{"formula": "Mo(321) with adsorbed CH3O", "xc": "rev-vdW-DF2", "net Bader charge on the adsorbate [e]": -0.60, "work function change on adsorption (one adsorbate per 1.11 nm²) [eV]": -0.30, "highest harmonic wavenumber of the adsorbate [cm-1]": 3005}
{"formula": "wurtzite GaN with 25% Be and 25% Sn on the cation sublattice", "case": "0 GPa, Ga24Be12Sn12N48 quasirandom supercell, single configuration, one polar domain", "xc": "r2SCAN+rVV10", "clamped-ion piezoelectric constant e33 [C/m²]": -0.72, "internal-strain part of the piezoelectric constant e33 [C/m²]": 1.83, "clamped-ion elastic constant C33 [GPa]": 442}